Simulation summary

compound  symmetry  system  method  remark  result
GaN (gallium nitride)  -  Pt on the Ga site (Pt_Ga), q = 0, S = 3/2, approximately C_3v symmetry  r2SCAN on HSE06 geometries  -  total gallium spin population 0.11 electrons; total nitrogen spin population 1.40 electrons; total platinum spin population 1.49 electrons
InGaZnO4 (IGZO)  P2/m  N–N defect pair (N_O–N_O), Ga and Zn ordered in rows, charge +3, spin 1/2, on the O site with 2 Ga and 2 Zn at a mean 1.99 Å and the O site with 1 Ga and 3 In at a mean 2.15 Å, about Cs symmetry  r2SCAN on HSE06 geometries  -  total gallium spin population 0.05 electrons; total indium spin population 0.04 electrons; total nitrogen spin population 0.77 electrons; total oxygen spin population 0.11 electrons; total zinc spin population 0.04 electrons
β-Ga2O3  C2/m  vacancy of Ga, charge +2, spin 3/2, on the Ga site with 4 O at a mean 1.84 Å, about C1 symmetry  HSE06  a lower, rearranged state exists; the state is in doubt; the ground state is unsure  total gallium spin population -0.05 electrons; total oxygen spin population 3.05 electrons